DFT results

| crystal | functional | energy per unit area to separate the interface into unrelaxed slabs [J m-2] | interfacial spacing [Å] | work function Φ of the contact [eV] | sheet-induced vacuum level shift [eV] |
|---|---|---|---|---|---|
| monolayer PbI2 on Ag(111) | r²SCAN+rVV10 | 0.398 | 2.98 | 4.37 | -0.507 |